interfacial B in the Cu(111)/N-TaN(0001) coincidence interface (N-terminated TaN, WC structure type), most favourable interstitial site, a single solute atom per 0.66 nm², 4:3 in-plane cell ratio, misoriented by 30°, TaN strained -0.6%/-0.6% by r²SCAN (remark: not checked against measurements; an idealized interface, with no sites tried inside the TaN) -> solute segregation energy, referenced to an interstitial site in bulk Cu (negative values favour segregation) -1.22 eV